DFT results

v2-sregTM predicts that Ta3Ge2 (space group P4/mbm) has a density of states within about 0.4 eV of the Fermi energy of 0.498 states/eV per atom.
DFT-HSE06 gives tetragonal AsCrMn (space group P4/nmm) a density of states within about 0.4 eV of the Fermi energy of 0.238 states/eV per atom and a largest on-site spin moment of 3.957 Bohr magnetons. Experiment gives AsCrMn (Cu2Sb type, P4/nmm) an ordered moment of 3.14 μB (for Mn, M(II) site, mainly Mn).
DFT-HSE06 predicts that a neutral palladium-site vacancy in tetragonal MoPd2 (space group I4/mmm) (27-site supercell) has a density of states within about 0.4 eV of the Fermi energy of 0.591 states/eV per atom.
HSEsol predicts that a substitutional chlorine impurity at the oxygen site (next to 2 Ru) in orthorhombic Ba2O6RuTa (space group Cmmm) (1 out of 18) has a density of states within about 0.4 eV of the Fermi energy of 0.005 states/eV per atom, a total magnetization of the cell of 2 Bohr magnetons and a largest on-site spin moment of 0.931 Bohr magnetons.
MS-PBEl gives orthorhombic Ag4AlBa2Ga3 (space group C222) a density of states within about 0.4 eV of the Fermi energy of 0.575 states/eV per atom.
DFT-r2SCAN gives a substitutional lithium impurity at the platinum site in 1T-platinum(IV) selenide (1 out of 9) a density of states within about 0.4 eV of the Fermi energy of 0.287 states/eV per atom.
SCAN+rVV10 predicts that Pt substituting for Au (site 2 of 2) in Au3O4 (space group P21/c) (1 in 12) has a density of states within about 0.4 eV of the Fermi energy of 0.332 states/eV per atom.
r2SCAN+SOC gives rhombohedral C7Ta4Ti3 (space group R3m) a density of states within about 0.4 eV of the Fermi energy of 0.277 states/eV per atom.